Computed values

Compound; System; Functional; Remark; Total spin population on the Hf atoms [electrons]; Total spin population on the O atoms [electrons]; Total spin population on the Sn atoms [electrons]
monoclinic HfO2; Sn–vacancy complex (Sn_Hf–V_O), S = 1/2 center of charge +1 and roughly C1 symmetry, on the O site coordinated by 3 Hf at 2.08 Å on average; DD-PBE0 on HSE06 geometries; this charge is never the stable one; 0.10; 0.50; 0.40